## cubic Ni7Zr4Ge6 in Im-3m, neutral antisite Zr on the Ni sublattice (4-fold site), supercell of 34 atoms
r²SCAN+rVV10 results
mean density of states in a window of roughly ±0.4 eV centred on E_F: 0.704 states/eV per atom

## tetragonal Al2Ru3Ti in P4/mmm, neutral antisite Ru on the Al sublattice, supercell of 24 atoms
DFT-r2SCAN results
mean density of states in a window of roughly ±0.4 eV centred on E_F: 0.575 states/eV per atom

## Y3Zn4Ga4 in C2/m
SOGGA results
mean density of states in a window of roughly ±0.4 eV centred on E_F: 0.284 states/eV per atom

## TiSi2 in C2/c
vdW-DF-cx results
mean density of states in a window of roughly ±0.4 eV centred on E_F: 0.288 states/eV per atom

## orthorhombic Pd3Sr2P3 in Immm
r²SCAN+D3(BJ) results
mean density of states in a window of roughly ±0.4 eV centred on E_F: 0.343 states/eV per atom

## orthorhombic Fe2MnGe3 in Cmmm
r²SCAN+rVV10 results
mean density of states in a window of roughly ±0.4 eV centred on E_F: 0.527 states/eV per atom
near-E_F spin polarization: 13.74 %
largest atomic spin magnetic moment: 2.747 Bohr magnetons

## monoclinic Zn7Ir5Sr in C2, Zn-site Ga (next to 4 Ir and 6 Zn), substituted fraction x = 1/14
DFT-PBEsol results
mean density of states in a window of roughly ±0.4 eV centred on E_F: 0.567 states/eV per atom

## La2Pd3AuAs4 in P-4m2, neutral Pd vacancy (5-fold site), 30-atom cell
HISS results
mean density of states in a window of roughly ±0.4 eV centred on E_F: 0.299 states/eV per atom

## orthorhombic InV5C2 in Immm
AM05 results
mean density of states in a window of roughly ±0.4 eV centred on E_F: 0.667 states/eV per atom

## cubic Au3In in Fm-3m
PBEsol+SOC results
mean density of states in a window of roughly ±0.4 eV centred on E_F: 0.303 states/eV per atom

## cubic Cu4NiZr in F-43m, neutral antisite Ni on the Cu sublattice, supercell of 24 atoms
HISS results
mean density of states in a window of roughly ±0.4 eV centred on E_F: 0.338 states/eV per atom

## 1T-tantalum disulfide in P-3m1, Ta-site Zn, with 5.56% zinc
r²SCAN+D3(BJ) results
remark: doubtful: the cells may differ in a second way, such as a distortion that only some of them made, so their differences needn't come from the stated change
mean density of states in a window of roughly ±0.4 eV centred on E_F: 0.404 states/eV per atom

## hexagonal Sn3Nb2Zr3 in P63/mcm, Sn-site In, substituted fraction x = 1/12
mBEEF results
mean density of states in a window of roughly ±0.4 eV centred on E_F: 0.633 states/eV per atom

## tetragonal CuSrSi3 in I4mm
DFT-HSE06 results
mean density of states in a window of roughly ±0.4 eV centred on E_F: 0.183 states/eV per atom

## rhombohedral Mg17Ba2 in R-3m
PBEsol+D3(BJ) results
mean density of states in a window of roughly ±0.4 eV centred on E_F: 0.512 states/eV per atom

## hcp ruthenium in P63/mmc
DFT-r2SCAN results
mean density of states in a window of roughly ±0.4 eV centred on E_F: 0.761 states/eV per atom